DFT results

Formula	Case	Theory	Remark	Reaction energy ΔE for V_O (charge 0) + ½F₂ → filled site (charge +1) with EF at the conduction band minimum (negative if favourable) [eV]	Reaction energy ΔE for V_O (charge +2) + ½F₂ → filled site (charge +1) with EF at the conduction band minimum (negative if favourable) [eV]
F on O's site in amorphous InGaZnO4	at an O site originally bonded to Ga at 1.89 Å, Zn at 2.02 Å, In at 2.18 Å	DFT-HSE06	a learned potential made the glass; not checked against measurements; one site in one model	-5.12	-4.92